Computed values

When a sulfur-on-chlorine substitution in a sheet of ordered In₀.₅Al₀.₅Cl₃ (1 out of 24) is calculated with BLYP, the total spin moment ms of the cell is 1 Bohr magnetons and the maximum spin magnetic moment on a single atom is 0.882 Bohr magnetons. We ran EAM (force field) on orthorhombic Al₁₀NiCo₃Ti₂ in Amm2, no. 38 (remark: doubtful: it relaxed to a cell whose proportions differ from the given one's by over 8%) and found that its bulk modulus B0 is 75 GPa. When Cd substituting for Ag in chalcopyrite AgAlSe2 in I-42d (1 in 10) is calculated with DFT (PBEsol), the substitutional energy is 0.60 eV. When a neutral missing gold atom in tetragonal Cu₂AuMg in P4/mmm, no. 123 (vs. pure elements, 32 atoms/cell) is calculated with DFT (PBEsol), the formation enthalpy is 1.63 eV. When a neutral indium-on-silicon antisite defect in tetragonal In₂CdSiAs₄ in I4̄2m, no. 121 (vs. pure elements, 32 atoms/cell) is calculated with DFT (PBEsol), the formation enthalpy is 0.60 eV. We ran MACE-MPA-0 (machine-learned potential) on trigonal Pd₂IrTe₆ in P3̄1m, no. 162 and found that its Voigt–Reuss–Hill shear modulus is 18.37 GPa, its VRH Young's modulus is 48.48 GPa, its second-order elastic constant C11 is 98.92 GPa, its second-order elastic constant C12 is 47.71 GPa, its second-order elastic constant C13 is 27.46 GPa and its second-order elastic constant C33 is 44.36 GPa. We ran MACE-MPA-0 (machine-learned potential) on tetragonal Mn₂TaTi₃ in P4/mmm, no. 123 and found that its Voigt–Reuss–Hill shear modulus is 49.85 GPa, its VRH Young's modulus is 135.9 GPa, its second-order elastic constant C11 is 266.5 GPa, its second-order elastic constant C12 is 112.3 GPa, its second-order elastic constant C13 is 121.4 GPa and its second-order elastic constant C33 is 244.2 GPa. When the tetragonal Zn₄Ir₂Ca (101) surface in I4/mmm, no. 139 (slab thickness = 12.3 Å) is calculated with hybrid DFT (HSE06), the work function is 4.75 eV. When monoclinic Ga₂Zn₂Mn₃ in C2/m, no. 12 is calculated with DFT (r2SCAN), the net magnetic moment μ is 1.34 μB per atom. We ran hybrid DFT (HSE06) on Sn substituting for Sb (site 1 of 3) in In3Al2As2Sb3 in R3m (16.7% Sn) (remark: doubtful: the moment doesn't fit the electron count, so bands are partly filled on this k-mesh) and found that its total spin moment ms of the cell is 0.575 Bohr magnetons and its maximum spin magnetic moment on a single atom is 0.299 Bohr magnetons. When a neutral Y vacancy (next to 2 N and 4 O) in Y3NO3 in R-3m (28-atom cell) is calculated with DFT (r2SCAN) (remark: doubtful: the moment doesn't fit the electron count, so bands are partly filled on this k-mesh), the total spin moment ms of the cell is 2.472 Bohr magnetons and the maximum spin magnetic moment on a single atom is 0.722 Bohr magnetons. We ran r2SCAN+D3(BJ) on triclinic Hg₂MgO₃ in P1, no. 1 and found that its crystallographic density Dx is 9.395 g/cm3, its avg. NN distance rNN is 2.040 Å, its cell parameter a is 3.319 Å, its b is 5.950 Å, its unit-cell parameter c is 8.794 Å and its Hg–neighbour distance averaged over the 2 closest atoms is 2.100 Å. We ran hybrid DFT (HSE06) on C substituting for B (4-fold site) in KB3H8 in P21/m (1 in 12) and found that its theoretical width of the largest electronic gap close to EF is 2.842 eV, its theoretical E_gap (HOMO-LUMO) is 2.842 eV, its total spin moment ms of the cell is 1 Bohr magnetons and its maximum spin magnetic moment on a single atom is 0.257 Bohr magnetons. When the monoclinic BiLaO₄ (001) surface in C2/c, no. 15 (slab thickness = 8.3 Å) is calculated with MACE-MPA-0 (machine-learned potential), the surface energy σ is 0.79 J m-2. When Hf6Sb2As in P-62m is calculated with DFT (r2SCAN), the density of states within about 0.2 eV of the Fermi energy is 0.739 states/eV per atom. We ran DFT (PBEsol) on monoclinic Li₄SeO₅ in C2/c, no. 15 and found that its ΔHf is -1.69 eV per atom.